Computed values

low-density a-InGaZnO4 model with ρ = 5.53 g·cm⁻³, In atom (neighbours O at 2.09, 2.17, 2.20 and 2.21 Å; nearest metal Zn at 2.85 Å; 1.83 Å from the defect) with the most spin in its sphere at an O vacancy holding one H (charge 0; as H on metal; the missing O was bonded to 3 In and 1 Zn; nearest metals In at 1.8 Å, Zn at 2.2 Å, In at 2.5 Å, In at 2.7 Å and In at 2.8 Å)
functional: LAK on r2SCAN geometries
remark: not checked against measurements; a learned potential made the glass; it may ionize in a larger cell; the isotropic part lacks core polarization; this form is never the stable one in HSE06
isotropic ¹¹⁵In HFCC: 2492 MHz
¹¹⁵In HFCC (smallest-magnitude principal component): 2405 MHz
¹¹⁵In hyperfine interaction along the principal axis of second-strongest coupling: 2407 MHz
principal ¹¹⁵In hyperfine coupling constant of greatest magnitude: 2665 MHz